Simulation summary

1. SrCaS4 (P2/c): HSEsol (remark: without LO-TO splitting) maximum zone-center phonon frequency (no LO-TO splitting) 494 1/cm